InGa3O6 in R3 (+2.4% uniaxial strain along [0001]) was studied in PBE, where its mean transverse strain equals -0.506 %.

Zn5Cd3S8 in P3m1 (under uniaxial strain of +1% in the [1-100] direction) was studied in r2SCAN, where its mean transverse strain equals -0.314 %.

Within r2SCAN, SnGe5Si2 in P3m1 (under uniaxial strain of -0.5% in the [0001] direction) is found to have a mean transverse strain of 0.073 %.

LuBa2Cu3O6 in P4/mmm (+1.6% uniaxial strain along [001]) was studied in r2SCAN, where its mean transverse strain equals -0.216 %.

MoTaS2Se2 in P-6m2 (under uniaxial strain of +1.5% in the [1-100] direction) was studied in PBE+D3(BJ), where its mean transverse strain equals -0.267 %.

Within PBE+D3(BJ), 1T-VTe2 in P-3m1 (under uniaxial strain of +2% in the [0001] direction) is found to have a mean transverse strain of -0.437 %.

KLi2AuO2 in I4mm (+1.5% uniaxial strain along [110]) was studied in PBE, where its mean transverse strain equals -0.185 %.

Within PBEsol, Ag3Ca3P2As in P-6 (under uniaxial strain of -3% in the [1-100] direction) is found to have a mean transverse strain of 0.799 %.

TaSiC2 in P6_3mc (under uniaxial strain of +1.5% in the [1-100] direction) was studied in PBE, where its mean transverse strain equals -0.326 %.

SiGe in P3m1 (under uniaxial strain of +1% in the [0001] direction) was studied in PBEsol, where its mean transverse strain equals -0.167 %.

Within PBEsol, wurtzite GaSb in P6_3mc (under uniaxial strain of -1.2% in the [11-20] direction) is found to have a mean transverse strain of 0.309 %.

Within PBEsol, Sc6GaC2Bi in P4/mmm (under uniaxial strain of +3% in the [001] direction) is found to have a mean transverse strain of -0.404 %.

CoAg in R-3m (+2.25% uniaxial strain along [0001]) was studied in PBEsol, where its mean transverse strain equals -0.468 %.

GaScYN3 in P3m1 (under uniaxial strain of -1% in the [11-20] direction) was studied in PBEsol, where its mean transverse strain equals 0.360 %.

CdZn2Te3 in P3m1 (+1% uniaxial strain along [1-100]) was studied in PBE, where its mean transverse strain equals -0.281 %.

Within PBEsol, CuPt-ordered In2PAs in R3m (-1% uniaxial strain along [0001]) is found to have a mean transverse strain of 0.233 %.